Computed values

compound  space group  functional  mixing energy relative to HfSb2 and HfBi2 in the P4/nmm structure [meV atom⁻¹]
orthorhombic Hf4Bi3Sb5  #42  DFT (PBEsol)  3.405